DFT results

formula; system; method; defect formation enthalpy ΔHf [eV]
orthorhombic palladium disulfide; neutral v_S center, S-rich; DFT (r2SCAN); 2.1